{"formula": "MoPt9Cu2", "sg": "P4/mmm", "case": "neutral Pt_{Cu}, periodic cell with 48 atoms", "xc": "GGA-PBEsol", "mean density of states in a window of roughly ±0.4 eV centred on E_F [states/eV per atom]": 0.993}
{"formula": "BaCu2Si (100) surface", "sg": "Pmmn", "case": "4.2 Å thick film", "xc": "r²SCAN", "surface energy σ [J/m²]": 0.93}
{"formula": "Sc6GeS5", "sg": "C2/m", "xc": "HISS", "atomic volume [Å³ per atom]": 18.0}
{"formula": "MnCO3", "sg": "P2/c", "case": "neutral C vacancy, 40-atom cell", "xc": "r²SCAN", "remark": "not the ground state", "average outward displacement of the defect's nearest neighbors [Å]": 0.363, "largest displacement magnitude among host-lattice atoms [Å]": 0.436}
{"formula": "SrCaTi2F12", "sg": "R-3m", "xc": "r2SCAN+D3(BJ)-ATM", "remark": "doubtful", "hole conductivity effective mass (directional harmonic mean) [m_0]": 3.096}
{"formula": "Cu2ZnGeTe4", "sg": "C2", "xc": "r²SCAN", "remark": "doubtful: so small a gap may close between the k-points", "theoretical E_gap [eV]": 0.06}
{"formula": "SrAgSi", "sg": "I-4m2", "case": "neutral N_{i}, periodic cell with 30 atoms", "xc": "HSEsol", "mean density of states in a window of roughly ±0.4 eV centred on E_F [states/eV per atom]": 0.430}
{"formula": "ordered GaSe0.75S0.25", "sg": "C2/m", "case": "2D form, layer count 1", "xc": "HSE06+D3(BJ)", "conduction-band effective mass [m_0]": 0.28}